Ni₆Fe₅Mn (P4/mmm)
functional: MACE-MPA-0 (machine-learned potential)
formation energy per atom: 0.0 eV atom⁻¹

ordered NiGe₀.₅Si₀.₅ (Pmn2₁)
functional: PET-OMat-S (machine-learned potential)
formation energy per atom: -0.4 eV atom⁻¹

NbWSe4, sheet
functional: DFT (PBEsol)
formation energy per atom: -0.7 eV atom⁻¹

AlZr₂Mn (Fm3̄m)
functional: DFT (PBE)
formation energy per atom: -0.2 eV atom⁻¹

AlYLa₂O₆ (P3m1)
functional: AM05
formation energy per atom: -3.0 eV atom⁻¹

PtSnSe₄ (P2/m)
functional: PET-MAD-S 1.6 (machine-learned potential)
remark: doubtful: it includes the strain energy of another functional's geometry
formation energy per atom: -0.4 eV atom⁻¹

AlGaInP₃ (P3m1)
functional: BLYP
formation energy per atom: -0.5 eV atom⁻¹

monoclinic HfO₂
functional: DFT-LDA
remark: doubtful: it includes the strain energy of another functional's geometry
formation energy per atom: -4.0 eV atom⁻¹
experimental value: formation enthalpy -1145 kJ/mol (monoclinic)

Cs₂FBr (P4/mmm)
functional: DFT-LDA
formation energy per atom: -2.5 eV atom⁻¹

Ag2HgGe (F-43m)
functional: PET-MAD-S 1.6 (machine-learned potential)
formation energy per atom: 0.3 eV atom⁻¹

NiRu₂Fe₂ (I4mm)
functional: vdW-DF-cx
remark: doubtful: it includes the strain energy of another functional's geometry
formation energy per atom: 0.1 eV atom⁻¹

Zn₂HgMgS₄ (P3m1), P3m1 order with 10% unlike pairs
functional: WC
remark: doubtful: it includes the strain energy of another functional's geometry
formation energy per atom: -0.8 eV atom⁻¹

PbHgRh₂Li₄ (R3m)
functional: LAK
remark: doubtful: it includes the strain energy of another functional's geometry
formation energy per atom: -0.2 eV atom⁻¹

Sn₃S₄Se₂, 2D form
functional: DFT (PBE)
formation energy per atom: -0.3 eV atom⁻¹

In₂GaPAs₂ (I4̄m2)
functional: PBE+D4
formation energy per atom: -0.2 eV atom⁻¹

ZrS₂ (Fm3̄m)
functional: SCAN
remark: doubtful: it includes the strain energy of another functional's geometry
formation energy per atom: -1.5 eV atom⁻¹
experimental value: ZrS2 (α, P-3m1): formation enthalpy -577.39 kJ/mol (298 K)

IrCo₂Mn₃Ge₆ (Cmmm)
functional: r2SCAN meta-GGA
remark: doubtful: it includes the strain energy of another functional's geometry
formation energy per atom: -0.1 eV atom⁻¹

Au5Sn (R32)
functional: PET-OMat-S (machine-learned potential)
formation energy per atom: -0.1 eV atom⁻¹
experimental value: formation enthalpy -34.8 kJ/mol (ζ′, hcp)

MoCuBa₂Se₆ (I4/m)
functional: AM05
remark: doubtful: it includes the strain energy of another functional's geometry
formation energy per atom: -0.9 eV atom⁻¹

SiO₂ (C2)
functional: MACE-MPA-0 (machine-learned potential)
formation energy per atom: -2.9 eV atom⁻¹
experimental value: SiO2 (phase not stated): formation enthalpy -909 kJ/mol (from combustion enthalpy of the element)

BaCo2Mn2O8 (C2/m)
functional: PBE+U
formation energy per atom: -1.8 eV atom⁻¹

Pd₂IrTiSi₄ (Pm)
functional: PW91
formation energy per atom: -0.5 eV atom⁻¹

Ge₂Si (I4/mmm)
functional: PET-OMAD-S (machine-learned potential)
formation energy per atom: 0.3 eV atom⁻¹

MoVSTe₃ (P3m1)
functional: r2SCAN meta-GGA
remark: doubtful: it includes the strain energy of another functional's geometry
formation energy per atom: -0.5 eV atom⁻¹